| Crystal | Symmetry | Case | Method | Remark | Result |
|---|---|---|---|---|---|
| (111) cubic CmPd3 surface | Pm-3m | 7.1 Å film | r2SCAN | not the ground state | density of states within about 0.2 eV of the Fermi level 0.327 states/eV per atom; spin polarisation near the Fermi level 19.97 %; largest spin moment on one atom 6.598 μB |
| tetragonal TaNb6 | I4/mmm | - | r2SCAN | - | density of states within about 0.2 eV of the Fermi level 1.430 states/eV per atom |
| Ir4Rh4Ni | - | (110) film, about 11 Å thick (on the ordered crystal's own axes), with Pt for the outermost Ir | PBEsol | - | density of states within about 0.2 eV of the Fermi level 1.332 states/eV per atom |
| TaPd2 | I4/mmm | (001) surface, 12.5 Å film | HSEsol | - | density of states within about 0.2 eV of the Fermi level 0.409 states/eV per atom |